Computed values

LDA predicts that B1 silicon carbide (remark: doubtful: it includes the strain energy of another functional's geometry) has a total-energy difference E − E_P3m1 of 720.6 meV atom⁻¹.
LDA predicts that CoZnO2 (space group R-3m) (initial structure: R-3m) (remark: doubtful: it includes the strain energy of another functional's geometry) has a total-energy difference E − E_P3m1 of 74.48 meV atom⁻¹.
r²SCAN gives ScAlN2 (space group I41/amd) (remark: doubtful: it includes the strain energy of another functional's geometry) a total-energy difference E − E_P3m1 of -35.31 meV atom⁻¹.
PBEsol gives B2 TiCu (space group Pm-3m) (started as CsCl type) (remark: doubtful) a total-energy difference E − E_P3m1 of -137.4 meV atom⁻¹.
PBEsol gives InAlN2 (space group I-42d) a total-energy difference E − E_P3m1 of -86.99 meV atom⁻¹.
PBE gives zinc-blende SiGe (space group F-43m) a total-energy difference E − E_P3m1 of -9.30 meV atom⁻¹.
RPBE+D3+SOC gives Cd2SeTe (space group P-4m2) a total-energy difference E − E_P3m1 of -3.43 meV atom⁻¹.
r²SCAN predicts that CuAu-I ordered InGaAs2 (space group P-4m2) has a total-energy difference E − E_P3m1 of -19.32 meV atom⁻¹.
r²SCAN+D3(BJ) predicts that Ga2AsBi (space group R3m) (remark: doubtful: it includes the strain energy of another functional's geometry) has a total-energy difference E − E_P3m1 of -13.85 meV atom⁻¹.
SevenNet-l3i5 (machine-learned potential) gives Zn2SSe (space group R3m) a total-energy difference E − E_P3m1 of -1.42 meV atom⁻¹.
revPBE predicts that TiTa (space group Pm-3m) (remark: doubtful: it includes the strain energy of another functional's geometry) has a total-energy difference E − E_P3m1 of -23.95 meV atom⁻¹.
PBE predicts that Al2PAs (space group R3m) (remark: doubtful: it includes the strain energy of another functional's geometry) has a total-energy difference E − E_P3m1 of -0.76 meV atom⁻¹.
PBE+D3(BJ) predicts that copper gallium oxide (space group Pna21) has a total-energy difference E − E_P3m1 of -141.3 meV atom⁻¹.
PBE+D3 predicts that Mg3ZnO4 (space group P4/mmm) (remark: doubtful: it includes the strain energy of another functional's geometry) has a total-energy difference E − E_P3m1 of -67.52 meV atom⁻¹.
PBEsol gives CoPd (space group Pm-3m) (remark: doubtful: it includes the strain energy of another functional's geometry) a total-energy difference E − E_P3m1 of 136.5 meV atom⁻¹.
PBE gives 15R-ZnS (space group R3m) a total-energy difference E − E_P3m1 of 0.37 meV atom⁻¹.
TPSS predicts that γ-titanium aluminide (remark: doubtful: it includes the strain energy of another functional's geometry) has a total-energy difference E − E_P3m1 of -318.6 meV atom⁻¹.
LDA gives CuIn (space group Pm-3m) (remark: doubtful: it includes the strain energy of another functional's geometry) a total-energy difference E − E_P3m1 of -84.91 meV atom⁻¹.
GFN1-xTB (tight binding) predicts that SiSn (space group Pm-3m) has a total-energy difference E − E_P3m1 of -115.6 meV atom⁻¹.
AM05 predicts that CdZnSe2 (space group R3m) has a total-energy difference E − E_P3m1 of -2.30 meV atom⁻¹.
PET-OMat-S (machine-learned potential) gives Ge2Si (space group I4/mmm) a total-energy difference E − E_P3m1 of 380.7 meV atom⁻¹.
PBE gives 2H-CuAlO2 (space group P63/mmc) a total-energy difference E − E_P3m1 of -443.5 meV atom⁻¹.